1. trigonal Te4AsP3I4 in P3m1: DFT-LDA formation enthalpy -0.21 eV/atom
2. tetragonal MgB2SiN4 in I-42m: r2SCAN+D3(BJ)-ATM formation enthalpy -0.94 eV/atom
3. trigonal VSnSe2Te2 in P3m1: DFT-LDA (remark: doubtful: it includes the strain energy of another functional's geometry) formation enthalpy -0.21 eV/atom
4. hexagonal intermetallic SrAg2Sn3 in P6/mmm: HSE06 hybrid DFT formation enthalpy -0.23 eV/atom
5. rhombohedral CdB2GeO6 in R-3: RPA@r2SCAN formation enthalpy -2.17 eV/atom
6. orthorhombic SnGeSi in Imm2: GGA-PBEsol formation enthalpy 0.26 eV/atom
7. In6As5Sb in P3m1: r2SCAN meta-GGA formation enthalpy -0.34 eV/atom
8. MgCdCu4O6 in Pmm2: GGA-PBEsol formation enthalpy -0.99 eV/atom